We ran M06-SX on MgMn2GeO6 (R3, no. 146) and found that its computed E_gap is 2.75 eV. We ran HSE06 hybrid DFT on Fe3Ni2 (R-3m, no. 166) and found that its computed E_gap is 0.00 eV. We ran evGW0@r²SCAN on Ca2AgCuS2F2 (P-4m2, no. 115) (on the lattice of Sr2AgCuS2F2) and found that its computed E_gap is 1.98 eV. We ran HISS+SOC on MgCd2Te3 (C2, no. 5) (+3% shear strain between [100] and [010]) and found that its computed E_gap is 1.69 eV. When SrIr2Si2 (I4/mmm, no. 139) (-3% uniaxial strain along [100]) is calculated with HSE06 hybrid DFT, the computed E_gap is 0.00 eV. In experiments on Bi2Te3 (R-3m), the band gap is 0.13 eV (298 K). When Bi2Te3 (Fdd2) is calculated with B1WC, the computed E_gap is 0.82 eV. We ran HSE06 hybrid DFT on MnPtCoGe (F-43m) and found that its computed E_gap is 0.00 eV. We ran GLLB-SC on PbBeZn2S4 (P3m1) and found that its computed E_gap is 1.49 eV. We ran HSE06+D3 on C4H12Sb10S8 (P-1, no. 2) (at 2 GPa) and found that its computed E_gap is 1.25 eV. When C6H7NO3 (P2_1/m, no. 11) is calculated with HSE03, the computed E_gap is 4.06 eV. When GaMnIr2 (P4/mmm, no. 123) (spins 120° spiral) is calculated with DFT (PBEsol), the computed E_gap is 0.00 eV. When Hf3PtSe8 (P1, no. 1) (-3% biaxial strain in the (001) plane, other dimensions held) is calculated with M06-SX, the computed E_gap is 1.02 eV. We ran DFT-LDA on La2GaAl2Ge (P-6m2, no. 187) and found that its computed E_gap is 0.00 eV. We ran DFT (PBEsol) on MgIn2Se2Te2 (C2) (-3.6% biaxial strain in the (001) plane, other dimensions held) and found that its computed E_gap is 0.84 eV. We ran MS-PBEl on Sn2Re2Se5Te3 (P3m1, no. 156) (at 6 GPa) and found that its computed E_gap is 0.00 eV. When MnBiAsO5 (P-1) is calculated with SCAN+rVV10, the computed E_gap is 2.11 eV. We ran HSE06+D3 on C14H14Cl2ZnN2O (P-1, no. 2) (on the lattice of C14H14Cl2HgN2O) and found that its computed E_gap is 2.90 eV. We ran DFT-LDA on C14H4Te12 (P-1, no. 2) and found that its computed E_gap is 0.19 eV. When BaCuZnAl (R3m, no. 160) is calculated with WC, the computed E_gap is 0.00 eV. We ran HSE06+D3 on C8H6O4S2W (P-1) (at 2 GPa) and found that its computed E_gap is 2.39 eV. We ran AM05 on AgCu4In3 (P3m1) and found that its computed E_gap is 0.00 eV. We ran r2SCAN meta-GGA on Zr4Co3NiSi4 (Pm, no. 6) (+1.5% shear strain between [010] and [001]) and found that its computed E_gap is 0.00 eV. When Sr3Ru2O7 (I4/mmm) (-2.4% biaxial strain in the (001) plane) is calculated with TPSS, the computed E_gap is 0.00 eV. When Y3PbC (Pm-3m) (+0.8% biaxial strain in the (110) plane) is calculated with HSE06 hybrid DFT, the computed E_gap is 0.00 eV.